Computed values

Q: What does r²SCAN+U give for Cr2GeO5 [Cc]?
A: The V/N is 10 A^3/atom.

Task: estimate the r2SCAN result for monoclinic BaSrYTaO6 [#4].
Answer: ΔHf -3.5 eV per atom

Task: estimate the r²SCAN+rVV10 result for Cu5SeS4 [P-3m1].
Answer: V/N 17 A^3/atom

Task: estimate the HSE06+D3 result for triclinic HgWI6 [#2].
Answer: ΔHf -0.2 eV per atom

Task: estimate the r²SCAN+rVV10 result for monoclinic ScSnSbS5 [#11].
Answer: ΔHf -1.0 eV per atom

Q: What does r2SCAN give for monoclinic ScGaO [#13] (nonmagnetic calculation)?
A: The ΔHf is -2.3 eV per atom.

Q: What does r2SCAN give for a (11-20)-oriented C14 WFe2 surface?
A: The work function Φ is 4.2 eV.

Q: What does r²SCAN+U give for LiMn4FeW2O12 [P1]?
A: The calculated density is 6.29 g/cc and the energy relative to competing phases is 20 meV per atom.

Task: estimate the r2SCAN result for orthorhombic YZn2MoO6 [#29].
Answer: largest site-resolved magnetic moment 0.38 μB, net magnetization 0.00 T and energy by which FM order is favored over the best competing order -16.7 meV per magnetic atom

Q: What does r2SCAN give for monoclinic TiWO5 [#14]?
A: The calculated density is 6.58 g/cc, the energy relative to competing phases is 29 meV per atom and the E_coh is 6.56 eV per atom.

Task: estimate the r2SCAN result for tetragonal Ca8Co3MnGa4As4O12 [#111].
Answer: V/N 14 A^3/atom

Q: What does r²SCAN+U give for Ni2InGaO5 [P63/mmc]?
A: The calculated density is 6.52 g/cc and the energy relative to competing phases is 167 meV per atom.

Task: estimate the r2SCAN result for orthorhombic Al2BN3 [#36].
Answer: calculated smallest direct gap 5.49 eV

Q: What does PBEsol give for LaYCo2Ru2 [P-4m2]?
A: The calculated density is 9.17 g/cc, the energy relative to competing phases is 73 meV per atom and the DOS at the Fermi level is 1.14 per eV per atom.

Task: estimate the r²SCAN+rVV10 result for orthorhombic Na4WSe4S [#62].
Answer: calculated density 4.11 g/cc, energy relative to competing phases 56 meV per atom and E_coh 3.63 eV per atom

Task: estimate the r2SCAN result for monoclinic LaMg2GaO5 [#12].
Answer: calculated density 5.23 g/cc, energy relative to competing phases 67 meV per atom and E_coh 5.61 eV per atom

Task: estimate the r2SCAN result for monoclinic Sc2Fe2CoRu [#12].
Answer: calculated density 6.66 g/cc, energy relative to competing phases 41 meV per atom, E_coh 5.05 eV per atom and DOS at the Fermi level 0.46 per eV per atom

Q: What does r2SCAN give for tetragonal CsAg2F6 [#97]?
A: The compression modulus is 45 GPa.

Task: estimate the r2SCAN result for MnCuBi [P4/nmm].
Answer: V/N 20 A^3/atom

Task: estimate the r²SCAN+rVV10 result for monoclinic Sc3AsO6 [#11].
Answer: V/N 14 A^3/atom

Task: estimate the r²SCAN+rVV10 result for orthorhombic KCaAsO4·8H2O [#38].
Answer: modulus of rigidity (G) 17 GPa and modulus of elasticity in tension 45 GPa

Task: estimate the r²SCAN+rVV10 result for monoclinic YAu3P2 [#11].
Answer: calculated density 11.22 g/cc, energy relative to competing phases 129 meV per atom, E_coh 4.35 eV per atom and DOS at the Fermi level 0.15 per eV per atom

Task: estimate the r2SCAN result for CuV2S4 [Fd-3m].
Answer: calculated density 4.07 g/cc, energy relative to competing phases 20 meV per atom, E_coh 4.58 eV per atom and DOS at the Fermi level 0.53 per eV per atom
Experiment gives it a density of 4.12 g/cm³ (spinel, X-ray density).

Task: estimate the r2SCAN result for the (100) surface of V3WFe8Ga4 [Pm-3m].
Answer: E_surf 2.4 J m-2